Computed values

bilayer TaCoTe2 was studied in r2SCAN+rVV10, where its normal traction–separation stiffness equals 61.6 GPa/nm, its tangential interface stiffness (Kt) equals 14.2 GPa/nm and its van der Waals gap (nucleus to nucleus) equals 2.76 angstrom.